First-principles data

Crystal & Space group & Case & Functional & Remark & Result & experiment \\
\hline
Co3Cu & R-3m & (11-20) surface, 6.1 Å film & r2SCAN+rVV10 & - & work function 4.6 eV & - \\
Hf-Cr-Al compound HfCr$_{2}$Al$_{5}$ & C2/m & titanium incorporated on the hafnium sublattice, 1 in 4 & vdW-DF2 & - & density of states within about 0.4 eV of the Fermi level 0.780 states/eV per atom; spin polarisation near the Fermi level 26.53 %; net spin moment of the cell 19.89 μB; largest spin moment on one atom 2.578 μB & - \\
Rb$_{2}$PdBr$_{4}$Cl$_{2}$(101) slab & I4/mmm & 5.9 Å film & sX-LDA & - & electron affinity 5.4 eV & - \\
Sc$_{6}$CN$_{2}$(100) slab & C2/m & 6.9 Å film & hybrid DFT (HSE06) & - & work function 2.5 eV & - \\
iron gallium boride Fe$_{6}$Ga$_{2}$B & P$\bar{6}$2m & - & DFT (PBEsol) & - & density of states within about 0.4 eV of the Fermi level 0.755 states/eV per atom; spin polarisation near the Fermi level -32.29 %; largest spin moment on one atom 2.284 μB; magnetocrystalline anisotropy (positive for an easy axis) -0.073 meV/atom; magnetocrystalline anisotropy per volume (positive for an easy axis) -1.056 MJ/m³; orbital moment of the most magnetic element 0.057 μB & - \\
Hf-Zr-Zn compound HfZr$_{4}$Zn$_{3}$ & P4/mmm & lutetium incorporated on the zirconium sublattice (next to 4 Hf, 4 Zn and 4 Zr), 1 in 16 & DFT (PBEsol) & - & substitution energy 0.1 eV & - \\
Cs$_{2}$PbCl$_{2}$Br$_{2}$(100) slab & I4/mmm & 5.6 Å film & DFT-LDA & - & calculated smallest direct gap 3.278 eV & - \\
Cs$_{2}$PbSbH & P2$_{1}$/m & - & DFT (PBEsol) & - & shear modulus (Hill average) 5.72 GPa; Young's modulus (Hill average) 15.15 GPa; Poisson's ratio (Hill average) 0.325; longitudinal speed of sound in a polycrystal 2.066 km/s; transverse speed of sound in a polycrystal 1.052 km/s & - \\
TaNbWAl9 & Fmm2 & - & DFT (r2SCAN) & - & lattice constant a 5.403 Å; lattice constant b 8.438 Å; lattice constant c 16.21 Å & - \\
Zr-Ni-Zn compound ZrNi$_{3}$Zn$_{2}$ & P$\bar{3}$m1 & (10$\bar{1}$0)-oriented surface, 10.8 Å film & AM05 & - & work function 3.5 eV & - \\
calcium zinc silicide Ca$_{3}$Zn$_{2}$Si$_{4}$ & C2/m & - & r2SCAN+D4 & - & volume 21 Å³/atom & - \\
Pb7S3SeTe3 & Cm & - & DD-RSH-CAM & - & calculated widest gap near the Fermi level 0.535 eV; calculated gap between filled and empty levels 0.535 eV & - \\
barium lanthanum silicide BaLaSi$_{2}$ & Cmcm & (100)-oriented surface, 11.4 Å film & DFT (r2SCAN) & - & work function 3.0 eV & - \\
Fe-Pt-Ni compound Fe$_{6}$PtNi$_{2}$ & C2/m & - & PET-OMat-S (machine-learned potential) & - & bulk modulus 160 GPa & - \\
ordered Cs$_{0.5}$Li$_{0.5}$I(001) slab & P4/nmm & 10.5 Å film & HISS & - & ionization energy 6.2 eV & - \\
Zr$_{3}$SiS$_{8}$ & P$\bar{3}$m1 & - & DFT-LDA & doubtful: it includes the strain energy of another functional's geometry & energy of mixing from SiS2 and ZrS2 in the P-3m1 structure 90.70 meV/atom & - \\
zirconium tantalum carbide ZrTa$_{4}$C$_{5}$ & I4/mmm & - & r2SCAN+SOC & doubtful: it includes the strain energy of another functional's geometry & energy of formation -0.8 eV/atom & - \\
Y-Ni-Zn compound YNi$_{2}$Zn & Pmma & (001)-oriented surface, 13.0 Å film & hybrid DFT (HSE06) & - & work function 3.4 eV & - \\
orthorhombic dibarium silicate & - & - & MACE-MPA-0+D3(BJ) (machine-learned potential) & - & energy of formation -3.2 eV/atom & formation enthalpy -3.3874 eV/atom (298 K) \\
Hf-Ir-Au compound Hf$_{4}$IrAu & P4/mmm & (110)-oriented surface, 6.8 Å film & DFT (r2SCAN) & - & density of states within about 0.2 eV of the Fermi level 0.911 states/eV per atom & - \\
SnHgCu$_2$SSe$_3$ & Cm & Ga$_\text{Sn}$, 1 out of 4 & PET-MAD-S 1.6+D3(BJ) (machine-learned potential) & - & substitution energy -0.8 eV & - \\
titanium iridium germanide Ti$_{2}$IrGe$_{2}$ & P4/mnc & (100)-oriented surface, 12.8 Å film & HSE03 & - & work function 3.9 eV & - \\
tin platinum sulfide SnPt$_{4}$S$_{10}$ & C2/m & neutral sulfur vacancy (site 4 of 5), 30-atom cell, from the pure elements & r2SCAN+D3(BJ) & - & defect formation energy 2.3 eV & - \\
Hf$_{2}$PSe & R3m & - & hybrid DFT (HSE06) & doubtful: it includes the strain energy of another functional's geometry & energy of formation -1.3 eV/atom & - \\